Relaxed structures from a DFT study of Si at the coincidence interface of Mo(110) with N-terminated WC-type TaN(0001)

They can include metastable forms and reference structures, such as a clean host or a free molecule. Learned potentials proposed many of the starting structures, and made any amorphous part.

A periodic cell (Mo88N56SiTa42), relaxed in r2SCAN with the first 43 atoms held:
187
Lattice="0 7.7175 0 -13.6428 0 0 0.6107 1.8029 22.695" pbc="T T T"
Ta -2.503 2.002 19.205
Ta -5.38 2.527 19.199
Ta -0.578 4.255 19.222
Ta -3.467 4.739 19.202
Ta -6.343 5.292 19.223
Ta -1.54 6.986 19.209
Ta -4.421 7.488 19.194
Ta -7.311 8.058 19.226
Ta 0.396 9.234 19.241
Ta -8.296 3.112 19.259
Ta -11.268 3.704 19.316
Ta -9.288 5.874 19.284
Ta -12.262 6.477 19.276
Ta -10.272 8.638 19.3
N -6.949 1.996 20.497
N -7.91 4.771 20.52
N -5.987 6.945 20.514
N -8.869 7.511 20.513
N -9.873 2.564 20.58
N -13.005 3.226 20.629
N -2.207 3.646 20.614
N -5.044 4.138 20.58
N -0.305 5.943 20.621
N -3.147 6.373 20.606
N -12.034 8.201 20.637
N -1.248 8.647 20.626
N -4.09 9.1 20.596
N -10.993 5.407 20.696
Mo -2.553 1.939 22.058
Mo -5.4 2.187 22.071
Mo -0.736 4.326 22.074
Mo -3.5 4.634 22.053
Mo -12.505 6.724 22.143
Mo -1.613 6.983 22.061
Mo -4.436 7.294 22.051
Mo 0.211 9.377 22.099
Mo -10.798 1.793 22.237
Mo -8.129 2.03 22.219
Mo -9.119 4.539 22.16
Mo -6.352 4.677 22.176
Mo -9.86 7.12 22.222
Mo -7.203 7.239 22.205
Mo -11.783 4.179 22.285
Mo -2.378 1.406 1.632
Mo -7.856 1.488 1.624
Mo -5.096 1.491 1.612
Mo -3.276 4.015 1.611
Mo -6.014 4.062 1.611
Mo -1.46 6.511 1.644
Mo -6.919 6.64 1.626
Mo -4.191 6.616 1.605
Mo -11.496 3.933 1.749
Mo -0.56 3.912 1.678
Mo -8.784 4.033 1.659
Mo -12.417 6.473 1.735
Mo -9.681 6.585 1.745
Mo -13.321 1.322 1.762
Mo -10.591 1.399 1.765
Mo -9.653 2.701 3.936
Mo -1.497 2.738 3.912
Mo -6.938 2.754 3.882
Mo -4.214 2.758 3.861
Mo -7.841 5.306 3.898
Mo -5.12 5.338 3.869
Mo -2.4 5.316 3.886
Mo -8.745 7.862 3.929
Mo -6.043 7.914 3.882
Mo -3.308 7.895 3.875
Mo -0.584 7.865 3.936
Mo -12.41 2.703 3.965
Mo -13.307 5.279 3.953
Mo -10.568 5.28 3.951
Mo -11.489 7.846 3.968
Mo -5.129 1.442 6.089
Mo -2.398 1.473 6.112
Mo -8.76 3.983 6.139
Mo -6.035 4.002 6.07
Mo -3.296 4.038 6.101
Mo -9.657 6.556 6.145
Mo -6.938 6.569 6.106
Mo -4.215 6.603 6.093
Mo -1.495 6.615 6.133
Mo -13.324 1.45 6.16
Mo -10.578 1.422 6.165
Mo -7.864 1.429 6.167
Mo -11.479 3.992 6.177
Mo -0.591 4.045 6.153
Mo -12.409 6.594 6.173
Mo -4.204 2.797 8.281
Mo -7.881 5.164 8.328
Mo -5.131 5.289 8.299
Mo -3.299 7.989 8.331
Si -9.712 2.639 8.38
Mo -6.956 2.626 8.378
Mo -12.389 2.73 8.403
Mo -1.474 2.833 8.394
Mo -10.574 5.232 8.375
Mo -13.282 5.344 8.41
Mo -2.394 5.424 8.371
Mo -11.428 7.848 8.388
Mo -8.766 7.764 8.357
Mo -6.059 7.788 8.354
Mo -0.556 7.949 8.411
Mo -13.149 1.42 10.633
Mo -2.425 1.807 10.607
Mo -5.351 2.525 10.623
Mo -8.352 3.213 10.623
Mo -11.19 3.698 10.616
Mo -0.483 4.124 10.62
Mo -3.396 4.559 10.617
Mo -6.348 5.383 10.629
Mo -9.293 5.979 10.644
Mo -12.2 6.455 10.632
Mo -1.452 6.799 10.608
Mo -4.37 7.379 10.63
Mo -10.301 1.035 10.65
Mo -7.356 8.17 10.661
N -4.107 1.393 12.006
N -2.125 3.581 12.027
N -5.1 4.193 12.021
N -8.022 4.816 12.046
N -0.174 5.83 12.05
N -3.108 6.332 12.014
N -1.148 8.562 12.042
N -7.069 2.063 12.053
N -9.955 2.626 12.092
N -12.842 3.11 12.059
N -10.917 5.36 12.055
N -6.09 6.995 12.051
N -8.996 7.59 12.066
N -11.879 8.094 12.065
Ta -2.479 1.964 13.439
Ta -5.413 2.548 13.441
Ta -3.457 4.722 13.438
Ta -1.499 6.935 13.446
Ta -4.434 7.491 13.44
Ta -13.192 1.454 13.467
Ta -8.34 3.142 13.472
Ta -11.251 3.686 13.481
Ta -0.523 4.191 13.455
Ta -6.39 5.321 13.452
Ta -9.31 5.898 13.477
Ta -12.218 6.428 13.472
Ta -7.368 8.094 13.469
Ta -10.279 8.655 13.486
N -4.106 1.438 14.877
N -7.035 2.018 14.905
N -9.958 2.581 14.937
N -12.87 3.115 14.917
N -2.153 3.642 14.882
N -5.083 4.201 14.883
N -8.01 4.78 14.917
N -10.929 5.333 14.932
N -0.2 5.861 14.904
N -3.128 6.396 14.877
N -6.059 6.967 14.894
N -8.987 7.538 14.927
N -11.899 8.082 14.927
N -1.176 8.609 14.892
Ta -2.482 1.997 16.322
Ta -5.407 2.548 16.324
Ta -0.533 4.216 16.343
Ta -3.456 4.749 16.319
Ta -6.382 5.309 16.337
Ta -1.507 6.964 16.33
Ta -4.431 7.505 16.318
Ta -7.358 8.071 16.349
Ta 0.441 1.467 16.358
Ta -8.334 3.117 16.366
Ta -11.255 3.678 16.39
Ta -9.309 5.877 16.378
Ta -12.229 6.432 16.374
Ta -10.283 8.637 16.386
N -4.1 1.437 17.746
N -3.131 6.402 17.749
N -7.022 2.003 17.766
N -9.96 2.573 17.826
N -12.885 3.142 17.806
N -2.163 3.657 17.759
N -5.072 4.194 17.753
N -8.002 4.766 17.788
N -10.94 5.335 17.837
N -0.217 5.888 17.786
N -6.043 6.953 17.755
N -8.983 7.524 17.802
N -11.914 8.1 17.818
N -1.19 8.631 17.77

A periodic cell (Mo88N56SiTa42), relaxed in r2SCAN with the first 43 atoms held:
187
Lattice="0 7.7175 0 -13.6428 0 0 0.6107 1.8029 22.695" pbc="T T T"
Ta -2.503 2.002 19.205
Ta -5.38 2.527 19.199
Ta -0.578 4.255 19.222
Ta -3.467 4.739 19.202
Ta -6.343 5.292 19.223
Ta -1.54 6.986 19.209
Ta -4.421 7.488 19.194
Ta -7.311 8.058 19.226
Ta 0.396 9.234 19.241
Ta -8.296 3.112 19.259
Ta -11.268 3.704 19.316
Ta -9.288 5.874 19.284
Ta -12.262 6.477 19.276
Ta -10.272 8.638 19.3
N -6.949 1.996 20.497
N -7.91 4.771 20.52
N -5.987 6.945 20.514
N -8.869 7.511 20.513
N -9.873 2.564 20.58
N -13.005 3.226 20.629
N -2.207 3.646 20.614
N -5.044 4.138 20.58
N -0.305 5.943 20.621
N -3.147 6.373 20.606
N -12.034 8.201 20.637
N -1.248 8.647 20.626
N -4.09 9.1 20.596
N -10.993 5.407 20.696
Mo -2.553 1.939 22.058
Mo -5.4 2.187 22.071
Mo -0.736 4.326 22.074
Mo -3.5 4.634 22.053
Mo -12.505 6.724 22.143
Mo -1.613 6.983 22.061
Mo -4.436 7.294 22.051
Mo 0.211 9.377 22.099
Mo -10.798 1.793 22.237
Mo -8.129 2.03 22.219
Mo -9.119 4.539 22.16
Mo -6.352 4.677 22.176
Mo -9.86 7.12 22.222
Mo -7.203 7.239 22.205
Mo -11.783 4.179 22.285
Mo -2.375 1.404 1.632
Mo -7.855 1.486 1.627
Mo -5.098 1.486 1.616
Mo -3.277 4.013 1.612
Mo -6.01 4.064 1.606
Mo -1.46 6.508 1.643
Mo -6.92 6.635 1.627
Mo -4.188 6.617 1.602
Mo -11.496 3.928 1.746
Mo -0.557 3.909 1.681
Mo -8.783 4.03 1.666
Mo -12.415 6.472 1.742
Mo -9.68 6.582 1.74
Mo -13.322 1.316 1.756
Mo -10.589 1.397 1.765
Mo -9.652 2.705 3.94
Mo -1.494 2.733 3.91
Mo -6.937 2.751 3.883
Mo -4.213 2.756 3.864
Mo -13.313 5.277 3.946
Mo -7.837 5.302 3.898
Mo -5.13 5.336 3.88
Mo -2.401 5.311 3.887
Mo -8.742 7.856 3.927
Mo -6.027 7.906 3.869
Mo -3.303 7.888 3.874
Mo -0.585 7.861 3.932
Mo -12.395 2.697 3.979
Mo -10.566 5.269 3.952
Mo -11.485 7.838 3.968
Mo -7.841 1.406 6.138
Mo -5.124 1.437 6.071
Mo -2.392 1.46 6.109
Mo -8.741 3.975 6.141
Mo -6.033 4.001 6.08
Mo -3.297 4.035 6.099
Mo -6.957 6.576 6.139
Mo -4.213 6.588 6.097
Mo -1.493 6.613 6.138
Mo -10.558 1.404 6.174
Mo -13.32 1.453 6.166
Mo -11.491 4.004 6.171
Mo -0.586 4.031 6.156
Mo -12.41 6.574 6.159
Mo -9.663 6.553 6.157
Mo -4.202 2.776 8.276
Mo -7.861 5.183 8.349
Mo -5.137 5.27 8.307
Mo -3.303 7.981 8.325
Mo -9.665 2.627 8.362
Mo -6.958 2.603 8.355
Mo -12.361 2.716 8.405
Mo -1.477 2.83 8.395
Mo -10.528 5.236 8.371
Mo -13.28 5.325 8.417
Mo -2.394 5.417 8.375
Mo -11.472 7.827 8.388
Si -8.801 7.755 8.376
Mo -6.042 7.789 8.355
Mo -0.555 7.933 8.406
Mo -10.228 0.976 10.621
Mo -13.161 1.433 10.628
Mo -2.428 1.79 10.598
Mo -5.338 2.561 10.619
Mo -8.332 3.227 10.647
Mo -11.237 3.741 10.635
Mo -0.483 4.107 10.617
Mo -3.415 4.568 10.628
Mo -6.362 5.384 10.648
Mo -12.184 6.443 10.642
Mo -1.452 6.811 10.609
Mo -4.373 7.373 10.625
Mo -7.38 8.162 10.62
Mo -9.336 6.007 10.654
N -4.107 1.395 11.999
N -7.06 2.047 12.044
N -2.129 3.588 12.028
N -5.11 4.205 12.033
N -3.114 6.337 12.016
N -6.098 7.005 12.036
N -1.153 8.562 12.039
N -9.956 2.619 12.055
N -12.848 3.106 12.058
N -8.035 4.833 12.068
N -10.916 5.365 12.067
N -0.177 5.833 12.054
N -8.997 7.594 12.092
N -11.873 8.103 12.059
Ta -2.482 1.968 13.436
Ta -5.415 2.55 13.441
Ta -3.459 4.726 13.44
Ta -1.501 6.935 13.446
Ta -4.437 7.495 13.435
Ta -13.195 1.452 13.463
Ta -8.34 3.143 13.473
Ta -11.249 3.686 13.478
Ta -0.526 4.194 13.455
Ta -6.396 5.328 13.458
Ta -9.31 5.904 13.486
Ta -12.222 6.431 13.476
Ta -7.37 8.099 13.462
Ta -10.283 8.657 13.483
N -4.108 1.44 14.875
N -7.036 2.019 14.904
N -9.959 2.583 14.933
N -12.871 3.115 14.916
N -2.154 3.644 14.882
N -5.085 4.204 14.885
N -8.013 4.781 14.92
N -10.93 5.333 14.934
N -0.202 5.862 14.905
N -3.131 6.398 14.878
N -6.061 6.971 14.893
N -8.987 7.543 14.931
N -11.901 8.085 14.926
N -1.178 8.611 14.89
Ta -2.483 1.998 16.321
Ta -5.407 2.549 16.323
Ta -0.534 4.217 16.343
Ta -3.458 4.751 16.32
Ta -6.383 5.311 16.339
Ta -1.509 6.966 16.33
Ta -4.432 7.507 16.317
Ta -7.359 8.073 16.349
Ta 0.44 1.468 16.357
Ta -8.335 3.118 16.366
Ta -11.256 3.679 16.389
Ta -9.31 5.878 16.381
Ta -12.23 6.433 16.375
Ta -10.284 8.639 16.386
N -4.1 1.438 17.745
N -3.131 6.403 17.749
N -7.023 2.004 17.766
N -9.96 2.573 17.826
N -12.885 3.142 17.805
N -2.163 3.657 17.759
N -5.073 4.195 17.753
N -8.002 4.767 17.788
N -10.941 5.335 17.837
N -0.217 5.889 17.786
N -6.044 6.954 17.755
N -8.983 7.526 17.803
N -11.914 8.101 17.817
N -1.191 8.632 17.77

A periodic cell (Mo88N56SiTa42), relaxed in r2SCAN with the first 43 atoms held:
187
Lattice="0 7.7175 0 -13.6428 0 0 0.6107 1.8029 22.695" pbc="T T T"
Ta -2.503 2.002 19.205
Ta -5.38 2.527 19.199
Ta -0.578 4.255 19.222
Ta -3.467 4.739 19.202
Ta -6.343 5.292 19.223
Ta -1.54 6.986 19.209
Ta -4.421 7.488 19.194
Ta -7.311 8.058 19.226
Ta 0.396 9.234 19.241
Ta -8.296 3.112 19.259
Ta -11.268 3.704 19.316
Ta -9.288 5.874 19.284
Ta -12.262 6.477 19.276
Ta -10.272 8.638 19.3
N -6.949 1.996 20.497
N -7.91 4.771 20.52
N -5.987 6.945 20.514
N -8.869 7.511 20.513
N -9.873 2.564 20.58
N -13.005 3.226 20.629
N -2.207 3.646 20.614
N -5.044 4.138 20.58
N -0.305 5.943 20.621
N -3.147 6.373 20.606
N -12.034 8.201 20.637
N -1.248 8.647 20.626
N -4.09 9.1 20.596
N -10.993 5.407 20.696
Mo -2.553 1.939 22.058
Mo -5.4 2.187 22.071
Mo -0.736 4.326 22.074
Mo -3.5 4.634 22.053
Mo -12.505 6.724 22.143
Mo -1.613 6.983 22.061
Mo -4.436 7.294 22.051
Mo 0.211 9.377 22.099
Mo -10.798 1.793 22.237
Mo -8.129 2.03 22.219
Mo -9.119 4.539 22.16
Mo -6.352 4.677 22.176
Mo -9.86 7.12 22.222
Mo -7.203 7.239 22.205
Mo -11.783 4.179 22.285
Mo -2.377 1.409 1.633
Mo -7.855 1.491 1.625
Mo -5.099 1.492 1.614
Mo -3.277 4.017 1.611
Mo -6.013 4.067 1.607
Mo -1.463 6.515 1.639
Mo -6.923 6.638 1.631
Mo -4.189 6.617 1.603
Mo -11.497 3.936 1.748
Mo -0.558 3.918 1.683
Mo -8.783 4.034 1.656
Mo -12.418 6.478 1.736
Mo -9.68 6.588 1.738
Mo -13.324 1.322 1.757
Mo -10.592 1.404 1.769
Mo -9.656 2.706 3.94
Mo -1.497 2.742 3.916
Mo -6.952 2.764 3.895
Mo -4.218 2.767 3.863
Mo -13.321 5.288 3.938
Mo -10.569 5.275 3.944
Mo -7.841 5.309 3.899
Mo -5.119 5.34 3.868
Mo -2.402 5.324 3.888
Mo -8.75 7.867 3.927
Mo -6.031 7.918 3.871
Mo -3.305 7.901 3.873
Mo -0.576 7.868 3.943
Mo -12.412 2.714 3.965
Mo -11.49 7.857 3.968
Mo -7.844 1.421 6.132
Mo -5.127 1.455 6.083
Mo -2.399 1.479 6.108
Mo -6.04 4.011 6.088
Mo -0.593 4.044 6.149
Mo -3.302 4.051 6.104
Mo -9.676 6.565 6.138
Mo -6.939 6.57 6.095
Mo -4.212 6.609 6.094
Mo -1.496 6.63 6.132
Mo -10.576 1.427 6.155
Mo -13.323 1.473 6.17
Mo -11.495 4.011 6.164
Mo -8.779 4.006 6.178
Mo -12.396 6.585 6.179
Mo -4.201 2.814 8.288
Mo -5.127 5.316 8.296
Mo -8.794 7.738 8.329
Mo -6.053 7.815 8.344
Mo -3.299 7.999 8.33
Mo -9.663 2.633 8.371
Mo -6.966 2.63 8.366
Mo -12.336 2.757 8.402
Mo -1.473 2.851 8.398
Si -10.622 5.249 8.383
Mo -7.881 5.195 8.362
Mo -13.31 5.356 8.409
Mo -2.39 5.434 8.372
Mo -11.484 7.845 8.393
Mo -0.558 7.972 8.409
Mo -10.255 0.998 10.644
Mo -13.156 1.445 10.627
Mo -2.422 1.788 10.601
Mo -5.335 2.514 10.626
Mo -11.254 3.758 10.646
Mo -0.471 4.107 10.621
Mo -3.397 4.564 10.623
Mo -6.351 5.356 10.631
Mo -9.318 5.969 10.624
Mo -12.157 6.41 10.611
Mo -1.452 6.822 10.615
Mo -4.355 7.365 10.627
Mo -7.345 8.167 10.641
Mo -8.331 3.219 10.663
N -4.095 1.383 12.006
N -2.12 3.582 12.03
N -5.099 4.187 12.022
N -3.103 6.327 12.015
N -6.084 6.984 12.043
N -8.984 7.573 12.049
N -1.143 8.559 12.039
N -7.06 2.052 12.063
N -9.954 2.621 12.065
N -12.843 3.103 12.061
N -8.032 4.829 12.062
N -10.914 5.367 12.086
N -0.169 5.836 12.053
N -11.881 8.094 12.057
Ta -2.475 1.963 13.438
Ta -5.409 2.543 13.444
Ta -3.453 4.718 13.439
Ta -1.495 6.932 13.446
Ta -4.431 7.486 13.439
Ta -13.188 1.45 13.464
Ta -8.338 3.138 13.478
Ta -11.245 3.684 13.484
Ta -0.519 4.193 13.458
Ta -6.388 5.319 13.452
Ta -9.309 5.896 13.478
Ta -12.22 6.428 13.474
Ta -7.362 8.089 13.463
Ta -10.278 8.648 13.478
N -4.103 1.436 14.877
N -7.032 2.013 14.905
N -9.957 2.576 14.933
N -12.867 3.113 14.918
N -2.15 3.64 14.883
N -5.081 4.198 14.884
N -8.009 4.779 14.918
N -10.927 5.331 14.936
N -0.199 5.86 14.905
N -3.126 6.394 14.878
N -6.057 6.963 14.893
N -8.984 7.537 14.925
N -11.897 8.082 14.925
N -1.174 8.608 14.891
Ta -2.48 1.995 16.322
Ta -5.405 2.546 16.324
Ta -0.532 4.215 16.343
Ta -3.455 4.748 16.32
Ta -6.381 5.307 16.338
Ta -1.506 6.963 16.33
Ta -4.429 7.503 16.318
Ta -7.357 8.069 16.348
Ta -13.2 1.466 16.357
Ta -8.332 3.115 16.367
Ta -11.254 3.676 16.391
Ta -9.307 5.876 16.379
Ta -12.227 6.431 16.375
Ta -10.281 8.636 16.384
N -4.099 1.436 17.746
N -3.13 6.401 17.749
N -7.022 2.002 17.766
N -9.959 2.571 17.826
N -12.884 3.141 17.806
N -2.162 3.656 17.759
N -5.072 4.193 17.753
N -8.001 4.765 17.788
N -10.939 5.334 17.837
N -0.216 5.888 17.786
N -6.043 6.952 17.755
N -8.982 7.524 17.802
N -11.913 8.1 17.817
N -1.189 8.631 17.77

A slab (Mo88N56SiTa42), relaxed in r2SCAN with the first 43 atoms held:
187
Lattice="0 7.7175 0 -13.6428 0 0 0 0 34.03" pbc="T T F"
Ta -7.311 0.34 13.397
Ta -13.247 1.516 13.412
Ta -2.503 2.002 13.376
Ta -5.38 2.527 13.371
Ta -8.296 3.112 13.43
Ta -0.578 4.255 13.393
Ta -3.467 4.739 13.373
Ta -6.343 5.292 13.394
Ta -12.262 6.477 13.447
Ta -1.54 6.986 13.381
Ta -4.421 7.488 13.366
Ta -10.272 0.92 13.471
Ta -11.268 3.704 13.487
Ta -9.288 5.874 13.455
N -6.949 1.996 14.668
N -7.91 4.771 14.691
N -5.987 6.945 14.685
N -8.869 7.511 14.684
N -12.034 0.483 14.808
N -1.248 0.929 14.797
N -4.09 1.382 14.767
N -9.873 2.564 14.752
N -13.005 3.226 14.801
N -2.207 3.646 14.785
N -5.044 4.138 14.751
N -0.305 5.943 14.792
N -3.147 6.373 14.777
N -10.993 5.407 14.867
Mo -2.553 1.939 16.229
Mo -5.4 2.187 16.242
Mo -0.736 4.326 16.245
Mo -3.5 4.634 16.224
Mo -1.613 6.983 16.233
Mo -4.436 7.294 16.222
Mo -13.432 1.659 16.27
Mo -9.119 4.539 16.331
Mo -6.352 4.677 16.347
Mo -12.505 6.724 16.314
Mo -10.798 1.793 16.408
Mo -8.129 2.03 16.39
Mo -9.86 7.12 16.394
Mo -7.203 7.239 16.376
Mo -11.783 4.179 16.456
N -1.131 0.949 6.517
N -4.055 1.506 6.498
N -6.983 2.056 6.526
N -12.826 3.148 6.546
N -2.105 3.708 6.506
N -5.031 4.263 6.503
N -7.957 4.809 6.542
N -0.157 5.907 6.531
N -3.08 6.466 6.499
N -6.007 7.019 6.512
N -11.853 0.388 6.556
N -9.905 2.596 6.564
N -10.879 5.349 6.565
N -8.932 7.561 6.554
Ta -2.457 2.037 7.529
Ta -5.388 2.59 7.528
Ta -3.433 4.795 7.524
Ta -6.365 5.344 7.542
Ta -1.482 6.996 7.541
Ta -4.41 7.551 7.521
Ta -7.344 0.38 7.556
Ta -10.271 0.921 7.597
Ta -13.181 1.476 7.572
Ta -8.321 3.133 7.576
Ta -11.241 3.676 7.599
Ta -0.509 4.236 7.557
Ta -9.297 5.885 7.591
Ta -12.211 6.433 7.587
N -1.173 0.915 9.124
N -4.11 1.458 9.104
N -7.05 2.01 9.132
N -2.151 3.668 9.113
N -5.091 4.213 9.109
N -8.026 4.767 9.15
N -0.197 5.879 9.139
N -3.129 6.421 9.106
N -6.071 6.968 9.118
N -11.9 0.367 9.166
N -9.968 2.568 9.173
N -12.867 3.125 9.156
N -10.934 5.325 9.175
N -8.999 7.526 9.162
Ta -7.361 0.352 10.521
Ta -13.203 1.473 10.535
Ta -2.483 2.011 10.493
Ta -5.409 2.554 10.493
Ta -8.336 3.112 10.542
Ta -0.534 4.226 10.519
Ta -3.458 4.762 10.489
Ta -6.385 5.311 10.509
Ta -1.508 6.977 10.504
Ta -4.433 7.515 10.487
Ta -10.284 0.916 10.566
Ta -11.256 3.676 10.572
Ta -9.31 5.872 10.558
Ta -12.229 6.434 10.555
N -4.101 1.441 11.929
N -2.164 3.663 11.944
N -5.073 4.197 11.937
N -3.132 6.407 11.933
N -6.044 6.954 11.939
N -11.914 0.385 12.007
N -1.191 0.92 11.956
N -7.022 2.002 11.95
N -9.959 2.572 12.016
N -12.885 3.145 11.994
N -8.001 4.765 11.974
N -10.94 5.335 12.027
N -0.218 5.893 11.973
N -8.981 7.523 11.99
Mo -0.845 0.584 18.501
Mo -6.307 0.713 18.497
Mo -3.578 0.692 18.47
Mo -1.766 3.199 18.495
Mo -7.242 3.283 18.496
Mo -4.484 3.282 18.481
Mo -13.587 5.703 18.541
Mo -8.166 5.828 18.526
Mo -2.664 5.808 18.475
Mo -5.401 5.856 18.476
Mo -11.802 0.551 18.597
Mo -9.063 0.661 18.605
Mo -12.706 3.115 18.621
Mo -9.972 3.195 18.626
Mo -10.877 5.728 18.611
Mo -5.417 1.984 20.742
Mo -2.687 1.957 20.729
Mo -3.601 4.543 20.727
Mo -4.502 7.12 20.736
Mo -1.785 7.093 20.735
Mo -13.614 1.924 20.775
Mo -10.867 1.918 20.821
Mo -8.128 1.943 20.791
Mo -11.795 4.485 20.813
Mo -9.035 4.5 20.801
Mo -6.32 4.548 20.76
Mo -0.883 4.514 20.761
Mo -12.698 7.064 20.785
Mo -9.951 7.062 20.805
Mo -7.222 7.098 20.768
Mo -11.795 0.645 23.006
Mo -6.324 0.65 22.973
Mo -3.604 0.645 22.955
Mo -9.046 0.655 23.009
Mo -0.886 0.65 22.991
Mo -12.702 3.218 23.005
Mo -9.96 3.224 23.02
Mo -7.215 3.246 23.022
Mo -4.508 3.221 22.952
Mo -1.793 3.222 22.972
Mo -13.621 5.794 22.998
Mo -10.865 5.795 23.024
Mo -8.132 5.802 23.027
Mo -5.433 5.792 22.984
Mo -2.692 5.803 22.951
Mo -13.615 1.938 25.241
Mo -8.15 1.922 25.186
Mo -5.442 1.943 25.192
Mo -2.713 1.976 25.21
Mo -0.871 4.516 25.223
Mo -3.604 4.551 25.163
Mo -12.713 7.083 25.249
Mo -9.975 7.071 25.226
Mo -7.204 7.058 25.248
Mo -4.511 7.091 25.158
Mo -1.805 7.097 25.242
Mo -10.872 1.92 25.262
Mo -11.791 4.506 25.255
Mo -9.026 4.485 25.267
Mo -6.274 4.502 25.327
Mo -8.979 0.627 27.343
Mo -3.697 0.714 27.29
Mo -9.944 3.15 27.335
Mo -1.78 3.201 27.324
Si -4.401 3.288 27.26
Mo -8.309 5.754 27.348
Mo -2.725 5.817 27.292
Mo -11.8 0.636 27.365
Mo -0.878 0.667 27.357
Mo -12.702 3.235 27.366
Mo -10.87 5.781 27.353
Mo -0.042 5.793 27.355
Mo -6.65 1.871 27.492
Mo -5.943 7.283 27.559
